DFT results

With HSE06, we obtain for Al_In point defect close to the interface of amorphous HfO$_2$ on amorphous In$_3$GaZn$_2$O$_8$ (d$_{int}$ = 6.9 Å (in a-In$_3$GaZn$_2$O$_8$, from interface #1)) (remark: one site in one model; shallow levels aren't counted; includes a wider rearrangement of the stack) a charge state stable throughout the band gap of amorphous In$_3$GaZn$_2$O$_8$ of 0.00 e. With r2SCAN, we obtain for Al_In with added H near the a-Al$_2$O$_3$/a-In$_3$GaZn$_2$O$_8$ interface (d$_{int}$ = 2.3 Å (in a-In$_3$GaZn$_2$O$_8$, from interface #1)) (remark: one site in one model; shallow levels aren't counted) a charge state stable throughout the band gap of amorphous In$_3$GaZn$_2$O$_8$ of 1 e.